Formula; Space group; System; Method; on-site IFC of Mo (softest axis) [eV/Å²]; Mo self-force constant in the principal direction of intermediate stiffness [eV/Å²]; Largest eigenvalue of the on-site force-constant matrix of Mo [eV/Å²]
3C-silicon carbide; F-43m; Mo_C, q = +2, Mo displaced from the lattice site after relaxation; r2SCAN meta-GGA; 17.2; 32.3; 32.3